Calculated properties

Calculations on an O atom (of a hydroxyl; neighbours Ga at 1.87 Å (which has 4 O), Ga at 2.00 Å (5 O); H at 0.982 Å; 0.98 Å from the defect) at interstitial H (charge -1; as a hydroxyl; nearest metals Ga at 2.3 Å, Ga at 2.4 Å, Ga at 2.6 Å, Ga at 3.0 Å and In at 3.3 Å) in amorphous In-Ga oxide (In:Ga = 1:2) with r2SCAN ΔSCF (remark: a learned potential made the glass; metals trap two of the electrons, and in HSE06 such forms are almost never as stable as charge +1; without the cell's charged background, about 0.2 eV higher per unit of positive charge) yield an O 1s XPS binding energy shift vs. the mean over O atoms in the defect-free film of 1.31 eV.
Calculations on HI adsorbed on Si-terminated NbSi2(10-12) precovered with 7.8 F per nm² (1.53 nm² cell) with rev-vdW-DF2 (remark: the surface itself rearranges; the layer rearranges into a lower form than its reference) yield a net Bader charge of the adsorbate of 0.18 e, a work function change upon adsorption, ΔΦ of -0.37 eV and an upper end of the adsorbate's harmonic vibrational spectrum of 2151 cm-1.